Calculated properties

tetragonal ScCu2 (I4/mmm) was studied in r2SCAN, where its shear modulus equals 46 GPa and its Young's modulus equals 122 GPa.